First-principles data

MnNbP2 [P-3m1, trigonal] was studied in vdW-DF-cx, where its net magnetic moment μ equals 0.46 μB per atom.
GaMn3 [Pm-3n, cubic] was studied in WC (remark: not the ground state; doubtful), where its net magnetic moment μ equals 0.28 μB per atom. As measured, GaMn3 (tetragonal D0_22, I4/mmm) has a saturation moment per atom of 0.25 μB (approximate value).
A 2D form of Br2CoCrS2 (+1.6% biaxial strain in its plane) was studied in PBEsol, where its net magnetic moment μ equals 0.50 μB per atom.
Within PBE, CoMnNiPd [Pmm2, orthorhombic] (-1% biaxial strain in the (001) plane) is found to have a net magnetic moment μ of 1.59 μB per atom.
A 2D form of H2MnO2 (+2% biaxial strain in its plane) was studied in PBE+D2, where its net magnetic moment μ equals 1.00 μB per atom.
Within PBEsol, FeCoPdCu [Pmmm] (-3% biaxial strain in the (001) plane) is found to have a net magnetic moment μ of 1.20 μB per atom.
Within revPBE, VO2(B) [C2/m] is found to have a net magnetic moment μ of 0.33 μB per atom.
Within PBEsol, MnFePtNi5 [Immm] (+1% uniaxial strain along [001]) is found to have a net magnetic moment μ of 1.20 μB per atom.